Si⁰→Si²⁺→O migration step of Ge in the Si(110)/SiO2 interface structure (entry 12 of model A, with Si–Si = 2.35 Å and ∠(Si–O–Si) = 137°) by HSE06 (VASP, on relaxed structures, cutoff ev: 550, fock grid: Normal, force limit: 0.02, mesh: 3) -> ΔE of the hop -0.02 eV
Si hopping along Si⁰-Si¹⁺-O at a Si(001)/SiO2 interface, model A (entry 18: Si-Si 2.35 Å, Si-O-Si 139°) at -3.0% strain by DFT-HSE06 -> ΔE of the hop -0.470 eV
lithium diffusion via the O–Si⁴⁺–O path around site 22 (∠Si–O–Si = 150° and 152°) in Si(001)/SiO2 interface model B with a net charge of +1 by r2SCAN (CP2K, on a learned potential's structure) -> ΔE of the hop -0.540 eV
oxygen diffusion along O–Si⁴⁺–O around site 12 in model B of the Si(001)/SiO2 interface (Si–O–Si bond angles of 138° and 133°) at an applied strain of +2.0% by r2SCAN (VASP, on a learned potential's structure) -> ΔE of the hop -0.470 eV